Mo((CH3)3CN)(N(CH3)2)2 adsorbed on Mo(111)
functional: RPBE//rev-vdW-DF2
remark: the same calculation in rev-vdW-DF2 missed its lab check
reaction energy to form it from solid molybdenum and gaseous CH<sub>4</sub>, NH<sub>3</sub> and H<sub>2</sub>: 6.59 eV

MoO(NH<sub>3</sub>)Cl<sub>2</sub> adsorbed on the Mo/N-terminated (001) surface of β-Mo<sub>2</sub>N
functional: RPBE//rev-vdW-DF2
remark: the same calculation in rev-vdW-DF2 missed its lab check; some starts fell apart, so it may be short-lived
formation energy (reference states: Mo(s), HCl(g), NH<sub>3</sub>(g), H<sub>2</sub>O(g), H<sub>2</sub>(g)): -3.49 eV

H atom in an interstitial position near the boundary between orthorhombic HfO<sub>2</sub>(100) and amorphous SiO<sub>2</sub>, 0.8 Å into the amorphous SiO2 from interface 2, bonded to 1 O at charge +1, bonded to 2 Hf at charge -1, Fermi level at the VBM of orthorhombic HfO2, against H2 molecules
functional: HSE
remark: one site in one model; not checked against measurements
E^f (q = +1): -4.02 eV

interstitial F in amorphous In-Ga-Zn-O with an In:Ga:Zn atomic ratio of 1:1:4, site of a three-coordinate fluoride anion at charge -1, F bound to two Zn atoms at 2.07 and 2.48 Å and one In at 2.16 Å, Fermi energy at the conduction band edge, with respect to ½F<sub>2</sub>
functional: HSE
remark: a learned potential made the glass; not checked against measurements; one site in one model
defect formation energy E^f[X^q] for q = -1: -3.41 eV

CH2NHC adsorbed on Ir(111)
functional: rev-vdW-DF2
remark: this method missed its lab check
E<sub>f</sub> [CH<sub>4</sub>(g)/NH<sub>3</sub>(g)/H<sub>2</sub>(g) reference]: 2.01 eV

CH2OH adsorbed on Co/Si-terminated CoSi2(110)
functional: r²SCAN+rVV10//rev-vdW-DF2
remark: the same calculation in rev-vdW-DF2 missed its lab check
E<sub>f</sub> [CH<sub>4</sub>(g)/H<sub>2</sub>O(g)/H<sub>2</sub>(g) reference]: 0.81 eV

SiF<sub>3</sub> adsorbed at the Si-terminated (011) face of MnP-structured RhSi, with axes b < a < c
functional: RPBE//rev-vdW-DF2
remark: the same calculation in rev-vdW-DF2 missed its lab check
E<sub>f</sub> [HF(g)/SiH<sub>4</sub>(g)/H<sub>2</sub>(g) reference]: -3.81 eV

fluorine-on-oxygen substitutional defect in amorphous indium-gallium-zinc oxide (In:Ga:Zn molar ratio of 2:1:2), threefold O site in the pristine host with Zn at 1.98 Å and In at 2.08 and 2.09 Å, E<sub>F</sub> = E<sub>C</sub>, ½F<sub>2</sub> and ½O<sub>2</sub> as references
functional: HISS
remark: a learned potential made the glass; not checked against measurements; one site in one model
defect formation energy E^f[X^q] for q = +1: -1.16 eV
defect formation energy E^f[X^q] for q = -1: 0.23 eV

Ru(0001) with adsorbed ZnCl
functional: rev-vdW-DF2
remark: this method missed its lab check; some starts fell apart, so it may be short-lived
energy of formation from Zn(s), HCl(g) and H<sub>2</sub>(g): -1.65 eV

chlorine interstitial (Cl_i) in amorphous In-Zn oxide with In:Zn = 1:1, at a site where it rests at charge -1 as a chloride ion, with Cl bonded to In at 2.59 Å, Zn at 2.73 Å, Zn at 2.74 Å, In at 2.85 Å, Fermi level at the conduction band minimum, against ½Cl2
functional: HSE
remark: a learned potential made the glass; not checked against measurements; one site in one model
defect formation energy E^f[X^q] for q = -1: -0.53 eV

O_i in amorphous InGaZnO<sub>4</sub> with a low mass density of 5.24 g/cm³, at a site where it rests at charge 0 as a peroxide ion, with O bonded to Ga at 1.94 Å, Ga at 1.97 Å, and O bonded to Zn at 1.97 Å, In at 2.34 Å, Fermi level at the conduction band minimum, against ½O2
functional: r²SCAN
remark: a learned potential made the glass; not checked against measurements, and a related check on crystals missed; one site in one model
defect formation energy E^f[X^q] for q = 0: 0.75 eV

molecule of N<sub>2</sub> occupying an interstice in an amorphous oxide of Ga and Zn in the atomic ratio 1:2, void-adjacent site where it sits as molecular N<sub>2</sub> in charge state 0, one N bonded to Zn at 2.50 Å and the other to no metal, E<sub>F</sub> at the CBM, relative to N<sub>2</sub> gas
functional: HISS
remark: a learned potential made the glass; not checked against measurements; without dispersion; one site in one model
defect formation energy E^f[X^q] for q = 0: 0.32 eV